First-principles data

Nb1 S4 Tl3 in I4̄3m by r2SCAN+rVV10 and r2SCAN -> polaron-renormalized electron effective mass 2.6 m₀
Hf2 La2 O5 Te2 in I4/mmm by r2SCAN+rVV10 and r2SCAN -> polaron-renormalized electron effective mass 0.76 m₀
HfSn(BO3)2 in R-3 by r2SCAN -> polaron-renormalized electron effective mass 3.8 m₀
Ge1 Se2 in Fdd2 by r2SCAN+rVV10 and r2SCAN -> polaron-renormalized electron effective mass 2.4 m₀, polaron effective mass mp* (holes) 4.8 m₀
BaSr2Y6O12 in P-6 by r2SCAN -> polaron-renormalized electron effective mass 2.6 m₀
O8 Sr3 Ta2 in C2/c by r2SCAN -> polaron-renormalized electron effective mass 9.9 m₀
Ba1 O7 Te2 Zn1 in Ama2 by r2SCAN -> polaron-renormalized electron effective mass 3.6 m₀
Ca3 O6 W1 in R3̄ by r2SCAN -> polaron-renormalized electron effective mass 5.7 m₀